Compound; Symmetry; System; Functional; Remark; Result
aminated monoclinic HfO2(001), with 3.8 bridging NH2 and 3.8 bridging OH per nm²; -; "surface N atom (bonded to H and 2 Hf, and to Si of the adsorbate; level with the adsorbate-free surface's top heavy atom) beside the adsorbed product of the step N-H* + SiMe3(NMe2) → N-SiMe3* + HNMe2, coverage 0.95 per nm²"; HSE06 ΔSCF on r2SCAN+rVV10 geometries; "its lab check passed, but had no case like this; the surface is metastable, as it has a lower form; the product may have lower forms"; N 1s core-electron binding energy (CEBE) from the adsorbate-free substrate's vacuum level on a scale anchored to one measured line 401.37 eV
amorphous multicomponent oxide with In, Ga and Zn cations in a mole ratio of 5:1:6; -; "In atom (neighbours O at 2.08, 2.13, 2.15, 2.15, 2.26 and 2.37 Å; nearest metal Zn at 3.03 Å; 3.13 Å from the defect) at interstitial H (charge 0; as H on metal; nearest metals Zn at 1.7 Å, In at 2.5 Å, Zn at 3.1 Å, In at 3.1 Å and In at 3.3 Å)"; DFT (r2SCAN); "a learned potential made the glass; the structure isn't a minimum in HSE06; this method's Ga and In couplings were 30 to 70% too small in two measured radicals; the isotropic part lacks core polarization; this form is never the stable one in HSE06"; "¹¹⁵In isotropic hyperfine coupling constant -45.2 MHz; ¹¹⁵In A-tensor principal value (smallest by absolute value) -44.0 MHz; ¹¹⁵In hyperfine coupling tensor principal component (intermediate in magnitude) -44.7 MHz; ¹¹⁵In A-tensor principal value (largest by absolute value) -46.8 MHz"
underdense amorphous InGaZnO4 of density 5.53 g/cm³; -; O atom (bonded to 4 In at 2.13 to 2.43 Å), non-defective cell, melt-quench realization 3; HSE06 on r2SCAN geometries; "such values missed their lab check; a learned potential made the glass"; ¹⁷O quadrupole coupling constant (C_Q) 3.45 MHz
4H-silicon carbide; P63mc, No. 186; vacancy on the Si sublattice (V_{Si}), 4H polytype, charge -3, spin 1/2, on the quasi-cubic site of Si, about Cs symmetry, nucleus: C with 3 Si at 1.78 to 1.79 Å, 3.39 Å from the atom with the most spin, mean of 2 alike; r2SCAN on HSE06 geometries; in a test radical the isotropic part was over 25% off the all-electron value; "A_iso(¹³C) 17.0 MHz; ¹³C anisotropic hyperfine parameter b (A∥ = a + 2b) 7.27 MHz"